* SrCa3Br4F4 (P4mm, No. 99): vdW-DF3-opt2 density 4.17 g/cm³, energy above the convex hull of competing phases 11 meV/atom